Calculated properties

B3LYP+SOC gives Ge4SSeTe2 (R-3m, rhombohedral) a calculated smallest direct gap of 1.191 eV.
PBE0 predicts that MgHg3S4 (P-4m2) has a calculated smallest direct gap of 1.829 eV.